First-principles data

## Sc-substituted polar orthorhombic HfO2 with Sc on 6.25% of cation sites and 1.56% of the O sites vacant to compensate it, (001) film at +1% biaxial strain, one quasi-random Hf30Sc2O63 cell, uniform polarization reversal with oxygen crossing the cation planes, through Pbcm
LDA results
remark: not checked against measurements
switching barrier Eb: 162.3 meV per formula unit
energy difference between the reversed and initial states at fixed dopant positions: 1.8 meV per formula unit
½ΔP on switching, c-axis component: 67.2 μC/cm2

## the aqueous cleavage of the Ge-Ge bond of Ge(OGeH3)(GeH3)2-GeH3 (a cluster model of germanium under its native oxide) by OH⁻, 3 further explicit waters, etchant at 1 mol/L, direct path with no adduct
r2SCAN-D4/SMD//B3LYP-D4 results
remark: this method missed its lab check; the change with temperature is unreliable; ωB97M-V's barriers for Ge and SiGe are far above those from measured etch rates
log10 of the reaction rate per bond in 1/s from the Eyring equation at 80 °C with 1 M etchant: -0.2

## a shorted capacitor of wurtzite Al0.86Sc0.14N (0001) between MoSi2(110) electrodes, 8 cation planes thick, ordered alloy with zigzag chains of the rarer cation, tetragonal MoSi2 strained to fit the film, abrupt single-domain model
spin-polarized r2SCAN+rVV10 on geometries relaxed without spin results
remark: the same calculation in r2SCAN+rVV10 missed its lab check; the electrode is strained by up to 7.5%; an electrode reconstructed; includes any change in the interface's bonding
change in electron Schottky barrier height on polarization reversal (P away from minus toward the electrode): -0.20 eV

## splitting of Si(CH3)(OH)2–CH3 (a cluster mimicking low-k organosilica) at the Si–C bond by HF under aqueous conditions, 3 further explicit waters, etchant at 1 mol/L, dissociative path
LC-ωPBE-D3(BJ)/SMD//B3LYP-D4 results
remark: this method missed its lab check; the change with temperature is unreliable
log10 of the reaction rate per bond in 1/s from the Eyring equation at 80 °C with 1 M etchant: -13.4

## amorphous phase of In-Ga-Zn-O with 1:4:1 cation stoichiometry, O atom (bonded to 3 Ga; 2.79 Å from the defect) at an O vacancy (charge +2; the missing O was bonded to 1 In and 2 Ga; nearest metals Ga at 2.6 Å, In at 2.6 Å, Ga at 2.8 Å, Ga at 3.0 Å and Ga at 3.2 Å)
r²SCAN results
remark: such values missed their lab check; a learned potential made the glass
¹⁷O quadrupolar coupling constant C_Q: 5.08 MHz
quadrupolar asymmetry: 0.66

## (0001) face of 4H-SiC with one hydrogen atom bonded to every surface silicon atom, etch step (*C)Si(OH)3 + H2O(g) → *CH + Si(OH)4(g) (H2O breaking the last Si-C back bond; once the site has reacted with 2 H2O), 0.98 nm² cell
transition-state theory on r2SCAN+rVV10 results
remark: this method missed its lab check on barriers; on the hexagonally stacked one of this polytype's two terraces
decadic logarithm of the barrier-crossing frequency per vacant site in s⁻¹ from the gas at 1 Torr and 25 °C: -15.7
decadic logarithm of the barrier-crossing frequency per vacant site in s⁻¹ from the gas at 1 Torr and 250 °C: -8.1
decadic logarithm of the barrier-crossing frequency per vacant site in s⁻¹ from the gas at 1 Torr and 600 °C: -3.9
common logarithm of the rate coefficient in s⁻¹ for crossing the barrier from the adsorbed state at 25 °C: -14.0
common logarithm of the rate coefficient in s⁻¹ for crossing the barrier from the adsorbed state at 250 °C: -2.7
common logarithm of the rate coefficient in s⁻¹ for crossing the barrier from the adsorbed state at 600 °C: 3.3

## Mo_Al substitutional defect at the Σ5 (310)[001] symmetric tilt GB in CuAl2 (θ), substituting for Al 1.3 Å from the boundary plane, one solute atom per 0.91 nm²
r²SCAN results
remark: not checked against measurements
segregation energy relative to a substitutional site in bulk CuAl2 (negative = favorable segregation): -0.39 eV

## ZrSiO4 (space group I41/amd), N on O's site next to P on Si's site, charge 0, atom: P with 1 N at 1.56 Å and 3 O at 1.57 Å, part of the defect
HSE06 ΔSCF on r2SCAN geometries results
remark: such values missed their lab check, which had only other elements
P 2p binding energy minus that of phosphorus substituting for silicon in charge state +1: -1.40 eV

## an extra Ni atom in amorphous MgAl2O4, charge 0, mean over cells
DD-PBE0 on r2SCAN geometries results
remark: not checked against measurements; a learned potential made the glass; an electronic state is unsure
effective migration barrier over 10 Å, measured from the lowest site: 2.28 eV

## pristine β-Si3N4(0001), surface N atom (bonded to 2 Si, and to C of the adsorbate; 0.3 Å below the adsorbate-free surface's top heavy atom) beside reacted hexafluorobutadiene (split into C2F3 (on N and Si), C2F2 (on N and Si) and F (on Si)), coverage 0.67 per nm²
HSE06 ΔSCF on r2SCAN+rVV10 geometries results
remark: its lab check passed, but had no case like this; the surface is metastable, as it has a lower form; other products may be lower
binding energy Eb of the nitrogen 1s level with respect to the vacuum level of the surface without adsorbates (calibrated to one measured line): 404.07 eV
ΔBE(N 1s) vs. the substrate peak: 1.41 eV

## bare TiN(100), surface Ti atom (bonded to 5 N, and to Br of the adsorbate; 0.1 Å above the adsorbate-free surface's top heavy atom; one of 2 alike) beside reacted Br2 (split into 2 × Br (on Ti)), coverage 0.86 per nm²
r2SCAN ΔSCF on r2SCAN+rVV10 geometries results
remark: its lab check passed, but had no case like this; other products may be lower
ΔBE(Ti 2p3/2) vs. the substrate peak: 0.49 eV
Ti 2p3/2 core-level shift excluding final-state screening, relative to the same line of the substrate: 0.59 eV
Ti 2p3/2 final-state shift vs. the substrate line: -0.10 eV

## gas-phase dissociative ionization e⁻ + BMe2(tBu) → BMe(tBu) + CH3⁺ + 2 e⁻
ωB97M-V//ωB97X-D3(BJ) results
remark: not checked against measurements
thermodynamic energy threshold E_thr at 0 K: 14.22 eV

## the reaction Zr(CH3O)(CH3)* → Zr(CH3O)* + CH3* on Al-terminated D023-ZrAl3(110)
optB88-vdW//rev-vdW-DF2 results
remark: the same calculation in rev-vdW-DF2 missed its lab check; the saddle has no imaginary mode on a rigid slab
energy barrier for the surface reaction from the adsorbed initial state: 0.73 eV

## low-cristobalite SiO2(101) carrying 4.9 single (Q³) SiOH groups per 100 Å², reaction O-AlMe(OiPr)* + N2H4 → O-Al(OiPr)(NHNH2)* + CH4 (co-reactant's ligand exchange; following O-H* + AlMe2(OiPr) → O-AlMe(OiPr)* + CH4; the grafted Al is bonded to one O and one OH of the surface), 1.63 nm² cell
HSE06-D3(BJ)//r2SCAN+rVV10 with a ωB97M-V cluster correction results
remark: not checked against measurements; includes a rearrangement of the surface
E_ads before reaction (negative = bound): -0.93 eV

## amorphous phase of In-Ga-Zn-O with 2:3:1 cation stoichiometry, In atom (bonded to 5 O; to 6 O without the defect; 2.51 Å from the defect) at an O vacancy (charge 0; the missing O was bonded to 2 In and 1 Ga; nearest metals Ga at 1.5 Å, In at 1.7 Å, In at 2.5 Å, Ga at 2.8 Å and Zn at 3.1 Å)
r²SCAN results
remark: such values missed their lab check, which had only other elements; a learned potential made the glass
QCC C_Q for In-115: 207 MHz
quadrupolar asymmetry: 0.69

## gaseous PtCpMe3, name: (cyclopentadienyl)trimethylplatinum
ωB97M-V//ωB97X-D3(BJ) results
energy change on structural relaxation of the cation after vertical ionization: -0.31 eV

## F-43m ZnSe containing 3.4×10²⁰ cm⁻³ of In_Zn defects (1.56% of Zn sites), periodic array of neutral dopants, at the undoped r2SCAN lattice, no spin-orbit coupling
r²SCAN results
remark: not checked against measurements
doping-induced valence band edge shift (aligned at the host cores): -0.014 eV
unfolded spectral weight of the valence band maximum: 99 %
projection of the VBM state onto In: 0.1 %
host-core-aligned shift of the conduction band minimum (CBM) with doping: -0.081 eV
unfolded weight at the conduction band edge Ec: 94 %
In contribution to the conduction band minimum: 7.4 %

## rutile SnO2 (space group P42/mnm), Cd on Sn's site, charge +1, spin 3/2, about C1 symmetry, nucleus: Sn with 6 O at 1.99 to 2.12 Å, 2.12 Å from the atom with the most spin
HSE results
remark: the isotropic part lacks core polarization
A(¹¹⁹Sn) principal value (smallest in magnitude): 44.2 MHz
intermediate-magnitude principal value of the ¹¹⁹Sn hyperfine tensor: 45.9 MHz
A(¹¹⁹Sn) principal value (largest in magnitude): 49.7 MHz

## Si(100)-(2×1), with one NH2 and one H on each dimer, and every NH2 on the same side of the row, band of the rock of NH2 bonded to Si (2 modes per cell) at the reacting site after the step N-H* + SiMe3(NMe2) → N-SiMe3* + HNMe2, 1.2 nm² cell
r2SCAN+rVV10 results
remark: the product may have lower forms
intensity-weighted band centre (harmonic): 872 cm⁻¹
harmonic freq. (deuterated, H → D): 660 cm⁻¹

## O vacancy near the GeO2/Ge(001) interface (model 2), 1.5 Å into the Ge from interface 1, total charge 0, reaction: Ge-Ge + H2O → Ge-OH + H-Ge
RPBE + transition-state theory with a kT/h prefactor results
remark: one path at one site in one model; not checked against measurements
common logarithm of the forward rate coefficient in s⁻¹, with zero-point correction, at 125 °C: -12.6
common logarithm of the forward rate coefficient in s⁻¹, with zero-point correction, at 400 °C: -1.9

## clean monoclinic ZrO2(-111) surface, Si atom (in C3H9Si; bonded to 3 C, and to O of the surface) of reacted SiMe3F (split into C3H9Si (on O) and F (on Zr)), coverage 0.75 per nm²
HSE06 ΔSCF on r2SCAN+rVV10 geometries results
remark: not checked against measurements; other products may be lower
core-level Si 2p3/2 binding-energy shift (relative to Si bonded to F and 3 C in gaseous SiMe3F): -1.10 eV

## the gas-phase abstraction Pt(CH3)3Cp + CH3 → Pt(CH2)(CH3)2Cp + CH4
ωB97X-D3(BJ) results
r(C–H) of the reacting bond in the first reactant: 1.10 Å
MBO of the reacting C–H bond in reactant 1: 0.94
Hirshfeld charge q_Pt in reactant 1: 0.49 e
Hirshfeld partial charge on C at the reaction center of the first reactant: -0.22 e

## non-crystalline Zr2Al2O7, reaction Zr-O + HBr → Zr-Br + H-O of one molecule with one Zr-O bond, at one 2.15 Å bond picked for a low transition state, with the attacked Zr bonded to 7 O, and the leaving O to 2 Al and 1 Zr at angles of 103° and 129° to the bond
r2SCAN+rVV10 results
remark: this method missed its lab check on reaction energies; a learned potential made the glass; other bonds change too; the search is unsure in glasses with a metal; the molecule splits at another bond first; the attacked bond doesn't fully break
Gibbs free energy of reaction at 25 °C with each gas at 1 bar: 1.14 eV
Gibbs free energy of reaction at 400 °C with each gas at 1 bar: 1.78 eV
Gibbs free energy of reaction at 900 °C with each gas at 1 bar: 2.61 eV

## wurtzite gallium nitride, Be_Ga-V_N associate, net spin 1 μB at charge +1 and 0 μB at charge 0
DD-r2SCAN results
remark: one charge is never the lowest (negative U)
(+/0) CTL above the VBM: 1.18 eV
donor ionization energy (+/0): 2.51 eV